Simulation summary

Q: What does LDA (VWN) give for MoSeTe in P63mc?
A: The hole effective mass (harmonic mean over directions) is 1.163 m0.

Task: estimate the r2SCAN result for TaScO4 in C2/c.
Answer: formation energy per atom -3.46 eV atom⁻¹

Experiment gives WSe2 (P63/mmc) at ambient pressure a band gap of 1.16 eV (single crystal, indirect, photocurrent spectroscopy).
Task: estimate the HSE06 result for 2H-WSe2 in P63/mmc (at 3 GPa).
Answer: theoretical energy gap 1.14 eV

Task: estimate the PBE result for BiCuTe2 in R3m (at 3 GPa).
Answer: lattice constant a 4.343 Å, unit cell dimension c 22.62 Å, density ρ 7.113 g/cm^3, avg. NN distance r_NN 2.706 Å, shortest Cu–X distance (X in the first shell) 2.508 Å and largest Cu–ligand distance in the first coordination shell 2.770 Å